DFT results

HISS gives an As dangling bond (backed by two Ga and one In) with added F near the interface of Al2O3 on In0.5Ga0.5As(110) (1.0 Å into the In0.5Ga0.5As from interface 2, the lower (110) face of In0.5Ga0.5As against Al2O3) (remark: one site in one model; a metastable level in HSE06; a lower structure may be missing; the passivant also bonds to other atoms; the passivant doesn't stay bonded at the defect; the defect moves or rebonds away from this site; its depth differs with its charge; the same calculation in HSE06 missed its lab check) a Fermi level position above the In0.5Ga0.5As VBM where the stable charge state changes between 0 and -1 of 0.52 eV.